First-principles data

Crystal; Space group; System; Method; Result
FORh; P63mc, No. 186; -; optB86b-vdW; magnetic moment 0.00 μB/atom
BiLiSSr; P4/nmm, No. 129; treated as non-magnetic; r2SCAN; volume 25.2 Å³/atom
AgBiNa; P-6m2, No. 187; -; r2SCAN+rVV10; magnetic moment 0.00 μB/atom
Mg4Ni2O8Pt; I4/mmm, No. 139; -; r2SCAN+U; lead of parallel spins over the best other order -115 meV per magnetic atom